{"compound": "CuAl5Se8", "space_group": "No. 111", "system": "at 300 K", "method": "r²SCAN", "lattice component of thermal conductivity (κ_l) [W m⁻¹ K⁻¹]": 6.0, "isotopically pure κ_ph [W m⁻¹ K⁻¹]": 6.2, "κ_L at 100 nm grain size [W m⁻¹ K⁻¹]": 3.1, "thermal diffusivity of the lattice [mm²/s]": 3.8, "C_V per unit volume [MJ/(m³ K)]": 1.57, "anharmonic phonon linewidth as a percentage of phonon frequency (weighted by heat capacity)": 1.1}
{"compound": "ZnAlCrO4", "space_group": "Imma", "system": "at 600 K", "method": "r2SCAN+U", "κ_L,a [W m⁻¹ K⁻¹]": 14, "lattice thermal conductivity along [010] [W m⁻¹ K⁻¹]": 15, "LTC along the c-axis [W m⁻¹ K⁻¹]": 15}
{"compound": "CsRbVS3", "space_group": "C2/m", "system": "at 300 K", "method": "r2SCAN+rVV10", "lattice component of thermal conductivity (κ_l) [W m⁻¹ K⁻¹]": 0.85, "isotopically pure κ_ph [W m⁻¹ K⁻¹]": 0.85, "κ_L at 100 nm grain size [W m⁻¹ K⁻¹]": 0.70, "thermal diffusivity of the lattice [mm²/s]": 0.69, "C_V per unit volume [MJ/(m³ K)]": 1.22, "anharmonic phonon linewidth as a percentage of phonon frequency (weighted by heat capacity)": 5.0}
{"compound": "RuIrF6", "space_group": "No. 149", "system": "at 600 K", "method": "r²SCAN", "lattice component of thermal conductivity (κ_l) [W m⁻¹ K⁻¹]": 4.5, "isotopically pure κ_ph [W m⁻¹ K⁻¹]": 4.5, "κ_L at 100 nm grain size [W m⁻¹ K⁻¹]": 3.5, "thermal diffusivity of the lattice [mm²/s]": 1.4, "C_V per unit volume [MJ/(m³ K)]": 3.30, "anharmonic phonon linewidth as a percentage of phonon frequency (weighted by heat capacity)": 5.5}
{"compound": "Ca3Ga2N4", "space_group": "No. 12", "system": "at 300 K", "method": "r²SCAN", "lattice component of thermal conductivity (κ_l) [W m⁻¹ K⁻¹]": 9.9, "isotopically pure κ_ph [W m⁻¹ K⁻¹]": 10, "κ_L at 100 nm grain size [W m⁻¹ K⁻¹]": 6.2, "thermal diffusivity of the lattice [mm²/s]": 4.3, "C_V per unit volume [MJ/(m³ K)]": 2.31, "anharmonic phonon linewidth as a percentage of phonon frequency (weighted by heat capacity)": 1.6}
{"compound": "NdTm3S6", "space_group": "No. 11", "system": "at 600 K", "method": "r²SCAN", "κ_L,a [W m⁻¹ K⁻¹]": 1.4, "lattice thermal conductivity along [010] [W m⁻¹ K⁻¹]": 2.2, "LTC along the c-axis [W m⁻¹ K⁻¹]": 1.8}
{"compound": "AgNi2VS4", "space_group": "No. 111", "system": "at 300 K", "method": "r²SCAN", "lattice component of thermal conductivity (κ_l) [W m⁻¹ K⁻¹]": 1.8, "isotopically pure κ_ph [W m⁻¹ K⁻¹]": 1.8, "κ_L at 100 nm grain size [W m⁻¹ K⁻¹]": 1.2, "thermal diffusivity of the lattice [mm²/s]": 0.99, "C_V per unit volume [MJ/(m³ K)]": 1.77, "anharmonic phonon linewidth as a percentage of phonon frequency (weighted by heat capacity)": 2.8}
{"compound": "Yb2CuGe4O12", "space_group": "No. 2", "system": "at 300 K", "method": "r²SCAN", "κ_L,a [W m⁻¹ K⁻¹]": 3.9, "lattice thermal conductivity along [010] [W m⁻¹ K⁻¹]": 4.2, "LTC along the c-axis [W m⁻¹ K⁻¹]": 4.0}
{"compound": "CdZn3S4", "space_group": "No. 215", "system": "at 600 K", "method": "r²SCAN", "lattice component of thermal conductivity (κ_l) [W m⁻¹ K⁻¹]": 6.2, "isotopically pure κ_ph [W m⁻¹ K⁻¹]": 6.3, "κ_L at 100 nm grain size [W m⁻¹ K⁻¹]": 3.2, "thermal diffusivity of the lattice [mm²/s]": 3.2, "C_V per unit volume [MJ/(m³ K)]": 1.93, "anharmonic phonon linewidth as a percentage of phonon frequency (weighted by heat capacity)": 3.4}
{"compound": "CdZn3Se4", "space_group": "No. 115", "system": "at 300 K", "method": "r2SCAN+rVV10", "κ_L,a [W m⁻¹ K⁻¹]": 8.1, "lattice thermal conductivity along [010] [W m⁻¹ K⁻¹]": 8.1, "LTC along the c-axis [W m⁻¹ K⁻¹]": 5.8}
{"compound": "Ag2ScAlO4", "space_group": "No. 164", "system": "at 600 K", "method": "r²SCAN", "κ_L,a [W m⁻¹ K⁻¹]": 8.2, "lattice thermal conductivity along [010] [W m⁻¹ K⁻¹]": 8.2, "LTC along the c-axis [W m⁻¹ K⁻¹]": 9.4}
{"compound": "ytterbium orthovanadate (YbVO4)", "space_group": "No. 141", "system": "at 300 K", "method": "r²SCAN", "lattice component of thermal conductivity (κ_l) [W m⁻¹ K⁻¹]": 5.1, "isotopically pure κ_ph [W m⁻¹ K⁻¹]": 5.2, "κ_L at 100 nm grain size [W m⁻¹ K⁻¹]": 4.0, "thermal diffusivity of the lattice [mm²/s]": 2.1, "C_V per unit volume [MJ/(m³ K)]": 2.41, "anharmonic phonon linewidth as a percentage of phonon frequency (weighted by heat capacity)": 3.2}
{"compound": "GaCr3VTe8", "space_group": "No. 160", "system": "at 300 K", "method": "r2SCAN+rVV10", "remark": "metallic, and in good metals electrons carry most of the heat; the lattice part leaves out scattering by electrons, so may be too high", "lattice component of thermal conductivity (κ_l) [W m⁻¹ K⁻¹]": 1.4, "isotopically pure κ_ph [W m⁻¹ K⁻¹]": 1.4, "κ_L at 100 nm grain size [W m⁻¹ K⁻¹]": 0.97, "thermal diffusivity of the lattice [mm²/s]": 0.92, "C_V per unit volume [MJ/(m³ K)]": 1.48, "anharmonic phonon linewidth as a percentage of phonon frequency (weighted by heat capacity)": 1.8}
{"compound": "Ni2PdTiO6", "space_group": "R3", "system": "at 300 K", "method": "r2SCAN+U", "lattice component of thermal conductivity (κ_l) [W m⁻¹ K⁻¹]": 15, "isotopically pure κ_ph [W m⁻¹ K⁻¹]": 15, "κ_L at 100 nm grain size [W m⁻¹ K⁻¹]": 8.1, "thermal diffusivity of the lattice [mm²/s]": 4.8, "C_V per unit volume [MJ/(m³ K)]": 3.11, "anharmonic phonon linewidth as a percentage of phonon frequency (weighted by heat capacity)": 1.5}
{"compound": "MgIrO4", "space_group": "No. 30", "system": "at 600 K", "method": "r²SCAN", "κ_L,a [W m⁻¹ K⁻¹]": 5.8, "lattice thermal conductivity along [010] [W m⁻¹ K⁻¹]": 8.8, "LTC along the c-axis [W m⁻¹ K⁻¹]": 13}
{"compound": "Sr4CoNbO8", "space_group": "Cmmm", "system": "at 300 K", "method": "r2SCAN+U", "κ_L,a [W m⁻¹ K⁻¹]": 7.2, "lattice thermal conductivity along [010] [W m⁻¹ K⁻¹]": 5.8, "LTC along the c-axis [W m⁻¹ K⁻¹]": 7.1}